Simulation summary

Within PBEsol on rescaled r2SCAN geometries, a free-standing 1.24 nm thick (010) film of TiSi2 (Fddd) (with a the shortest axis and c the longest, 18 atomic layers, both faces Si-terminated and cut 0.72 Å above the next Ti layer, with 4.9 Cl atoms/nm² adsorbed in an ordered layer on the top face, 300 K, current along [100]) (remark: not checked against measurements) is found to have a Sharvin conductance per unit width with EF shifted by -0.2 eV of 8.39 G₀/nm, a Sharvin conductance per unit width with EF shifted by -0.1 eV of 7.99 G₀/nm, a Sharvin conductance per unit width with EF shifted by +0.1 eV of 6.33 G₀/nm and a Sharvin conductance per unit width with EF shifted by +0.2 eV of 6.20 G₀/nm.
A substrate-free layer, 0.22 nm thick, parallel to the (100) plane of tantalum nitride (TaN) (Fm-3m) (1 monolayer, 300 K, transport along [001]) was studied in r2SCAN (remark: not checked against measurements; magnetic here, unlike the bulk, perhaps spuriously), where its ballistic conductance per unit width G/W equals 4.66 G₀/nm, its ballistic conductance per unit area equals 1.64 ×10¹⁵ S/m², its area-normalized ballistic conductance relative to bulk equals 1.10, its conductivity relative to bulk at the same constant relaxation time equals 0.760 and its percentage of ballistic conductance carried by majority-spin electrons equals 53 %.
A substrate-free layer, 0.63 nm thick, parallel to the (01-12) plane of intermetallic Pt2Al3 (P-3m1) (conduction along [2-1-10] at 300 K, 9 atomic planes thick) was studied in PBEsol on rescaled r2SCAN geometries (remark: not checked against measurements), where its ballistic conductance per unit width G/W equals 4.48 G₀/nm, its ballistic conductance per unit area equals 0.548 ×10¹⁵ S/m², its area-normalized ballistic conductance relative to bulk equals 1.13 and its conductivity relative to bulk at the same constant relaxation time equals 0.795.
Within PBEsol + non-self-consistent spin-orbit coupling on rescaled r2SCAN geometries, a free-standing 1.19 nm thick (110) film of ZrSi2 (Cmcm) (20 atomic layers, both faces Si-terminated and cut 0.37 Å above the next Si layer, 300 K, current along [1-10]) (remark: not checked against measurements) is found to have a ballistic conductance per unit width G/W of 3.58 G₀/nm, a ballistic conductance per unit area of 0.234 ×10¹⁵ S/m², an area-normalized ballistic conductance relative to bulk of 0.971 and a conductivity relative to bulk at the same constant relaxation time of 0.623.
A substrate-free layer, 0.74 nm thick, parallel to the (100) plane of nickel silicide (Ni2Si) (Pnma) ([010] transport at 300 K, 18-atomic-layer slab with two Ni-terminated surfaces, each cleaved 0.63 Å above the underlying Ni layer) was studied in PBEsol on rescaled r2SCAN geometries (remark: not checked against measurements), where its ballistic conductance per unit width G/W equals 7.46 G₀/nm, its ballistic conductance per unit area equals 0.781 ×10¹⁵ S/m², its area-normalized ballistic conductance relative to bulk equals 1.18 and its conductivity relative to bulk at the same constant relaxation time equals 1.06.
Within RPBE on rescaled r2SCAN geometries, a substrate-free layer, 0.42 nm thick, parallel to the (10-11) plane of Re (P6_3/mmc) (thickness 4 atomic layers, two Re-terminated surfaces, each cut 0.35 Å above the underlying layer, T = 300 K, I ∥ [1-210]) (remark: not checked against measurements) is found to have a ballistic conductance per unit width G/W of 7.27 G₀/nm, a ballistic conductance per unit area of 1.33 ×10¹⁵ S/m², an area-normalized ballistic conductance relative to bulk of 1.20 and a conductivity relative to bulk at the same constant relaxation time of 0.828.
A free-standing 0.84 nm thick (10-10) film of MoP (P-6m2) (6 atomic layers, unlike faces with the top one P-terminated, with 9.7 O atoms/nm² adsorbed in an ordered layer on the top face, 300 K, current along [1-210]) was studied in PBEsol on rescaled r2SCAN geometries (remark: not checked against measurements), where its ballistic conductance per unit width G/W equals 5.84 G₀/nm, its ballistic conductance per unit area equals 0.542 ×10¹⁵ S/m², its area-normalized ballistic conductance relative to bulk equals 0.864, its conductivity relative to bulk at the same constant relaxation time equals 0.589 and its ballistic conductance normalised by that of the bare film for the same transport direction equals 0.735.
Within r2SCAN, a substrate-free layer, 2.9 nm thick, parallel to the (100) plane of tantalum carbide (TaC) (Fm-3m) (conduction along [011] at 300 K, 13 atomic planes thick) (remark: not checked against measurements) is found to have a Sharvin conductance per unit width with EF shifted by -0.2 eV of 35.6 G₀/nm, a Sharvin conductance per unit width with EF shifted by -0.1 eV of 36.9 G₀/nm, a Sharvin conductance per unit width with EF shifted by +0.1 eV of 40.0 G₀/nm and a Sharvin conductance per unit width with EF shifted by +0.2 eV of 41.6 G₀/nm.